DFT results

formula & case & method & remark & Fermi level above the amorphous HfO$_2$ VBM at which charge states 0 and -1 have equal formation energy [eV] \\
\hline
O vacancy with 2 Al occupying the place of 2 neighboring Hf in the interfacial region of amorphous HfO$_2$ on amorphous SiO$_2$ & a-HfO$_2$ side of interface 1, d = 1.2 Å & DFT-HSE06 & one site in one model; one charge is only metastable; the glass itself may hold the carrier; a nearby site is lower; a lower state of another sort isn't counted; includes a wider rearrangement of the stack; this method missed its lab check & 6.18 \\